The etch reaction MgF2(s) + HBr(g) → MgFBr(g) + HF(g) of bulk MgF2 [P42/mnm] was studied in rev-vdW-DF2//r2SCAN+rVV10 (remark: only r2SCAN+rVV10 has a lab check's verdict), where its overall reaction energy per atom removed equals 3.60 eV.
Within rev-vdW-DF2, the band of the bend of OH bonded to Si (mixed with the motion of the slab's own bonds; Si-O stretch of OH bonded to Si; the 3rd highest in wavenumber of 4 such; one mode per cell) at the reacting site before the step O-H* + SiMe3(NMe2) → O-SiMe2(NMe2)* + CH4 on amorphous SiO2 with 4.1 OH per nm² (1.5 nm² cell) (remark: such values missed their lab check in r2SCAN+rVV10; one small patch, and a learned potential made the glass; less sure, as it couples to atoms that were held) is found to have a harmonic wavenumber of 851 cm-1.
aqueous-phase scission of the silicon–germanium bond in SiH2(GeH3)-GeH3 (a molecular model for SiGe) by the OH⁻ ion (extra explicit waters: 3, etchant: 1 M, mechanism: associative) was studied in ωB97M-V/SMD//B3LYP-D4 (remark: this method missed its lab check; ωB97M-V's barriers for Ge and SiGe are far above those from measured etch rates), where its Gibbs energy barrier at 25 °C (largest rise from the reactants or any minimum reached first) equals 51.8 kJ/mol, its log10 of the Eyring rate per bond in s⁻¹ (25 °C, 1 mol/L of etchant) equals 3.7 and its log10 of the second-order Eyring rate constant per bond in L mol⁻¹ s⁻¹ (25 °C, dilute limit) equals 3.7.
Sb_Pt in PtSi(011) (Si-terminated, site depth 4.0 Å) (b < a < c setting) was studied in BEEF-vdW on rescaled rev-vdW-DF2 geometries (remark: the same calculation in rev-vdW-DF2 missed its lab check on pure metals; metastable, as a structure with a displaced host atom lies lower), where its substitution energy (Sb taken from gaseous SbH3 minus 3/2 H2, Pt returned to solid Pt) equals 2.73 eV.
a free pair of neutral boron and cesium atoms (lowest-energy electronic solution found, head-on encounter, energy as ECM) was studied in scalar-relativistic PBE0 (remark: not checked against measurements), where its distance of closest approach (at 1 eV) equals 1.933 Å, its distance of closest approach (at 3 eV) equals 1.750 Å, its distance of closest approach (at 10 eV) equals 1.471 Å, its distance of closest approach (at 30 eV) equals 1.202 Å, its distance of closest approach (at 100 eV) equals 0.897 Å and its distance of closest approach (at 300 eV) equals 0.639 Å.
the Σ17 (223)[1-10] symmetric tilt grain boundary in diamond-cubic C was studied in PBEsol (remark: from thin grains and few k-points, so it can be tenths of an eV off; a lower structure may exist), where its highest occupied level relative to the bulk valence band maximum equals -0.26 eV and its lowest empty level relative to the bulk conduction band minimum equals -0.18 eV.
Within harmonic transition-state theory on RPBE//rev-vdW-DF2, the reaction Ru(PhEt)(chd)* → Ru(cyclo[CH2CHCHCHCHCH])(PhEt)* + H* on Ru(0001) precovered with 7.5 NH per nm² (1.59 nm² cell, PhEt: ethylbenzene, chd: 1,3-cyclohexadiene) (remark: may be too fast, as any rise to the separated fragments isn't counted; the reactant is unbound in this method, so this means little) is found to have a log10 of the forward rate constant in s⁻¹ (200 °C) of -0.6, a log10 of the forward rate constant in s⁻¹ (300 °C) of 1.7 and a log10 of the forward rate constant in s⁻¹ (400 °C) of 3.4.
Within r2SCAN+rVV10 on r2SCAN geometries, K_i in amorphous MgSiO3 (EF − E_VBM = Eg/2) (remark: not checked against measurements; a learned potential made the glass) is found to have a most stable charge state of 1 e.
A substitutional Ta impurity at the Al site (TaAl) in zinc-blende aluminum phosphide (Δμi = 0 for all elements, relative to the elemental phases) was studied in r2SCAN with HSE06 band edges (remark: not checked against measurements), where its formation energy with Fermi level in mid gap equals 2.33 eV and its most stable charge with Fermi level in mid gap equals 1 e.
Within harmonic transition-state theory on r2SCAN+rVV10//rev-vdW-DF2, COH* → OH* + C* on Cu(111) (remark: the same calculation in rev-vdW-DF2 missed its lab check on barriers) is found to have a log10 of the forward rate constant in s⁻¹ (200 °C) of -8.5, a log10 of the forward rate constant in s⁻¹ (300 °C) of -4.7 and a log10 of the forward rate constant in s⁻¹ (400 °C) of -2.0.
gaseous AlH2Et⁻ (doublet, anion of: ethyldihydridoaluminium) was studied in ωB97X-D3(BJ), where its zero-point energy equals 2.061 eV.
A Zn atom (neighbours O at 1.93, 1.95, 1.97 and 2.01 Å; nearest metal In at 3.11 Å; 2.96 Å from the defect) at interstitial H (charge 0; as H on metal; nearest metals In at 2.1 Å, In at 2.7 Å, In at 2.8 Å, Zn at 3.0 Å and In at 3.4 Å) in a-InGaZnO4 at a low density of 5.53 g/cm³ was studied in r²SCAN (remark: a learned potential made the glass; this form is never the stable one in HSE06), where its net s spin on the atom (in its PAW sphere) equals -0.002 electrons, its net p spin on the atom (in its PAW sphere) equals -0.002 electrons and its net d spin on the atom (in its PAW sphere) equals 0.003 electrons.
Within transition-state theory on rev-vdW-DF2//r2SCAN+rVV10, the reaction O-H* + HfCp(NMe2)3 → O-Hf(C5H5)(NMe2)2* + HNMe2 (HfCp(NMe2)3 = (cyclopentadienyl)tris(dimethylamido)hafnium) at a full inhibitor layer of ethanol (bound by EtOH + OH* → C2H5O* + H2O; 5.9 per nm²), less one molecule per cell, on amorphous HfO2 surface with an OH density of 6.7 nm⁻² (supercell area 1.19 nm², p_gas = 10 Pa) (remark: not checked against measurements; one patch of a glass that a learned potential made; with estimated vibrations) is found to have a log10 of the net rate per site in s⁻¹, ignoring competing reactions (150 °C) of -28.8, a log10 of the net rate per site in s⁻¹, ignoring competing reactions (250 °C) of -24.7 and a log10 of the net rate per site in s⁻¹, ignoring competing reactions (350 °C) of -21.9.
sigma-5 (210)[001] symmetric tilt grain boundary in fcc Ag with Ni impurity (area per solute atom of 0.75 nm²) was studied in r²SCAN (remark: this method missed its lab check), where its segregation energy from a substitutional site in bulk Ag (negative if bound) (most stable site) equals -0.29 eV.
Within transition-state theory on rev-vdW-DF2//r2SCAN+rVV10 (no better than guessing on published processes), the initial uptake of tetrakis(dimethylamido)hafnium after the inhibitor acetic acid (100 Pa; a full layer wherever it stays) on bare W(110) vs. amorphous Si3N4, NH2 and NH densities 4.3 and 4.3 nm⁻² (precursor pressure at the surface 10 Pa) (remark: this method missed its lab check on sticking probabilities; first steps on ideal surfaces, not a film's selectivity; one patch of a glass that a learned potential made; the slab has a lower form; this approach missed its lab check on selectivity; uptake on Si3N4 may be too low; uptake on W(110) is rough) is found to have a log10 of the uptake rate on W(110) over that on Si3N4 (150 °C) of -18.2, a log10 of the uptake rate on W(110) over that on Si3N4 (250 °C) of -14.8 and a log10 of the uptake rate on W(110) over that on Si3N4 (350 °C) of -12.5.
Within RPBE//rev-vdW-DF2, the dissociation of adsorbed OH into adsorbed H and O on Ir(211) is found to have an activation barrier from the adsorbed reactant of 1.06 eV.
Within PBE0-D3(BJ), the gas-phase reaction BiH2(SMe) → BiH + MeSH is found to have a magnitude of the transition state's imaginary frequency of 881 cm-1, a Bi-H distance in the transition state (breaking bond) of 1.947 Å, a Bi-S distance in the transition state (breaking bond) of 2.682 Å and a S-H distance in the transition state (forming bond) of 1.658 Å.
Within harmonic transition-state theory on rev-vdW-DF2, the reaction Ti(cyclo[CCHCHCHCH])(Cp)* → Ti(Cp)* + cyclo[CCHCHCHCH]* on Si-terminated C54-TiSi2(111) (remark: this method missed its lab check on barriers; the surface itself rearranges) is found to have a log10 of the backward rate constant in s⁻¹ (300 °C, per site at unit coverages) of 3.7.
Within transition-state theory on optB88-vdW//r2SCAN+rVV10, (1-ethyl-1,4-cyclohexadiene)(ethylbenzene)ruthenium adsorbed on a full inhibitor layer of pyridine (bound by pyridine → C5H4N* + ½ H2; 4.5 per nm²) on bare TiN(100) (1.78 nm² cell) (remark: not checked against measurements; its electronic state is in doubt; with estimated vibrations) is found to have a log10 of the rate constant of molecular desorption in s⁻¹ (150 °C) of 11.0 and a log10 of the rate constant of molecular desorption in s⁻¹ (250 °C) of 12.5.
A gain peak (mostly the symmetric C-H stretch of CH3 bonded to Si) in the infrared difference spectrum (after less before, reacting groups only, field normal to the surface, 20 cm-1 line width) of the step SiMe3(NMe2) → SiMe3* + NMe2* on clean alpha-Al2O3 (0001) (1.4 nm² surface cell) was studied in r2SCAN+rVV10 (remark: such values missed their lab check in r2SCAN+rVV10; the product may have lower forms), where its harmonic wavenumber equals 3001 cm-1.
an extra Al atom in amorphous Nb2O5 (charge +3, mean over cells) was studied in RPA on r2SCAN's orbitals (remark: not checked against measurements; a learned potential made the glass; from 1 of 2 cells), where its change from r2SCAN in the barrier to migrate 10 Å from its lowest site equals -0.13 eV.
Within rev-vdW-DF2, the elementary step CH3CH2CH* → CH3CH2C* + H* on the N-terminated (10-11) surface of ε-phase TaN (remark: not checked against measurements) is found to have a reaction energy (each species adsorbed separately) of -0.72 eV.
Within ωB97M(2)//PBE0-D3(BJ), the gas-phase reaction SiMeF3 → SiMeF2 + F is found to have a bond dissociation enthalpy at 298 K of 682.3 kJ/mol.
Within HSE06 on r2SCAN geometries, an H atom (of a hydroxyl; nearest O at 1.019 and 1.58 Å; its O has Ga at 1.87 Å (which has 4 O), In at 2.07 Å (6 O)) at interstitial H (charge +1; as a hydroxyl; nearest metals Ga at 2.4 Å, In at 2.6 Å, In at 2.9 Å, In at 2.9 Å and In at 3.1 Å) in amorphous In-Ga-Zn-O (In:Ga:Zn = 3:2:1) (remark: such values missed their lab check, which had only other elements; a learned potential made the glass; includes a lasting rearrangement of the glass) is found to have a quadrupole coupling C_Q of ²H of 0.152 MHz and a field-gradient asymmetry η of 0.12.